- CHC* → C2* + H* on Ir(111): rev-vdW-DF2 C–H distance in the transition state, breaking bond 1.53 Å, ν‡ (magnitude of the imaginary frequency, fixed slab) 1081 cm^-1, net Bader charge of the adsorbate at the transition state -0.62 e, ΔZPE‡ (forward) -0.16 eV
- CH3C(O)2CHC(CH)O* → CH3C(O)2CHC(C)O* + H* on Ru(10-11): rev-vdW-DF2 C–H distance in the transition state, breaking bond 1.51 Å, ν‡ (magnitude of the imaginary frequency, fixed slab) 824 cm^-1, net Bader charge of the adsorbate at the transition state -1.94 e, ΔZPE‡ (forward) -0.14 eV
- reaction MoCp(CO)2(NO)* → Mo(cyclo[CCHCHCHCH])(CO)2(NO)* + H* on Mo(110) precovered with 1.1 (Cp) per nm², 1.75 nm² cell: rev-vdW-DF2 (remark: the barrier may be too high, as the path starts above the reactants' lowest state) C–H distance in the transition state, breaking bond 1.57 Å, ν‡ (magnitude of the imaginary frequency, fixed slab) 838 cm^-1, net Bader charge of the adsorbate at the transition state -3.14 e, ΔZPE‡ (forward) -0.18 eV
- CH3CH2CH2CH3* → CH3CH2CH2CH2* + H* on Rh(111): rev-vdW-DF2 C–H distance in the transition state, breaking bond 1.56 Å, ν‡ (magnitude of the imaginary frequency, fixed slab) 912 cm^-1, net Bader charge of the adsorbate at the transition state 0.01 e, ΔZPE‡ (forward) -0.14 eV